Calculated properties

We ran DFT (LDA) on Ga₃Zn₃Ag₂ (#155) and found that its atomic volume is 15 A^3/atom.
We ran DFT (PBEsol) on Co₃Cr₂ (#139) (at 10 GPa) and found that its atomic volume is 10 A^3/atom.
We ran DFT (r2SCAN) on AlPtO₄ (#65) and found that its atomic volume is 10 A^3/atom.
We ran hybrid DFT (HSE06) on Al₄NP₂As (#25) and found that its atomic volume is 18 A^3/atom.